1. extra C atom at an interstitial site near the amorphous Al2O3/amorphous InGaZn4O7 interface, 3.5 Å into the amorphous InGaZn4O7 from interface 2, bonded to 3 O at charge +4, bonded to 1 In + 2 O at charge +2: HSE06 (remark: one site in one model; a metastable level; the glass itself may hold the carrier; includes a wider rearrangement of the stack; this method missed its lab check) defect level (+3/+2) above EV of a-InGaZn4O7 0.67 eV, depth of the (+3/+2) defect level below the conduction band edge of amorphous InGaZn4O7 1.80 eV, defect level (+3/+2) above EV of a-Al2O3 0.87 eV, depth of the (+3/+2) defect level below the conduction band edge of amorphous Al2O3 4.57 eV
2. near-interfacial V_O defect with one N atom added, a-HfO2 on a-InGaZn4O7, a-InGaZn4O7 side of interface 1, d = 1.8 Å: HISS (remark: one site in one model; the defect moves or rebonds away from this site; includes a wider rearrangement of the stack; the same calculation in HSE06 missed its lab check) defect level (+5/+4) above EV of a-InGaZn4O7 1.53 eV